compound	space group	case	method	remark	E<sub>vac</sub> − E<sub>F</sub> [eV]	experiment
platinum nickel silicide (PtNiSi<sub>2</sub>)	Pmc2<sub>1</sub>	(010) face, 17.4 Å thick layer	DFT (PBEsol)	-	4.76	-
niobium oxide (NbO)	-	(110)-oriented film, with a thickness of about 8 Å	optB88-vdW	-	3.74	-
VMn	Pm-3m	(110) surface, 8.1 Å film	DFT (PBE)	doubtful	4.74	-
Li2CdSnGe2	R3m	(11-20) surface, 6.7 Å film	DFT (PBE)	-	4.10	-
R8 Ge	R-3	(11-20) surface, 17.3 Å film, hydrogen-capped	DFT (PBE)	-	4.11	-
HfTi2N3	I4/mmm	(110) surface, 8.7 Å film	WC	-	2.34	-
VMo<sub>2</sub>GeSi<sub>5</sub>	Cm	(010) face, 4.5 Å thick layer	DFT (r2SCAN)	-	4.56	-
AuCuSn2	Pnnm	(001) surface, 6.5 Å film	DFT (PBE)	-	4.43	-
LaNiBN	P4/nmm	(001) face, 14.9 Å thick layer	DFT (PBE)	-	2.25	-
L21 LuAu<sub>2</sub>In	-	(110) face, 7.4 Å thick layer	DFT (r2SCAN)	-	4.10	-
vanadium selenide (VSe<sub>2</sub>)	-	ultrathin sheet	DFT (r2SCAN)	-	5.14	-
tin hydride (Sn<sub>3</sub>H)	-	ultrathin sheet, H → Br in the outermost H layer	DFT (PBE)	-	5.70	-
NbSeTe	P6<sub>3</sub>mc	ultrathin sheet, 2-layer slab	PBE+rVV10L	doubtful	5.06	-
sodium tin arsenide (NaSn<sub>2</sub>As<sub>2</sub>)	R-3m	(11-20) face, 8.1 Å thick layer	DFT (PBEsol)	-	4.48	-
tetrataenite (NiFe)	-	(110) face, 14.0 Å thick layer	DFT (PBEsol)	-	4.73	-
CaCO	I4mm	(100) face, 3.6 Å thick layer	DFT (PBE)	-	3.01	-
Ti4HgPbC2	P-6m2	(11-20) surface, 6.3 Å film	DFT (r2SCAN)	-	3.61	-
Fe3Sn	Fm-3m	(110) surface, 8.4 Å film	DFT-LDA	-	4.60	-
iridium platinum oxide (IrPtO<sub>4</sub>)	Cmmm	(010) face, 12.9 Å thick layer	PBE+rVV10L	-	6.37	-
LaPtGe	I41md	(110) surface, 7.5 Å film	r2SCAN+SOC	-	3.54	-
nickel indium antimonide (Ni<sub>3</sub>In<sub>2</sub>Sb<sub>2</sub>)	C2/m	(001) face, 10.3 Å thick layer	DFT (PBE)	-	4.46	-
MoP4	C2/c	(001) surface, 10.8 Å film	DFT (PBE)	-	4.85	-
YB6	Pm-3m	(111) surface, 9.3 Å film	DFT (PBEsol)	-	4.57	YB6 (Pm-3m): work function = 2.22 eV (Richardson work function, thermionic emission)
Ru	-	(0001) face, 6.4 Å thick layer	DFT (PBEsol)	-	5.10	work function = 5.4 eV (hcp, single crystal, (0001) face)